Substitutional P on the S site in Cu$_{2}$GeSSe$_{2}$ [Cm, No. 8] (on 1 of 6 sublattice sites) was studied in DFT-r2SCAN, where its substitutional energy equals 0.3 eV.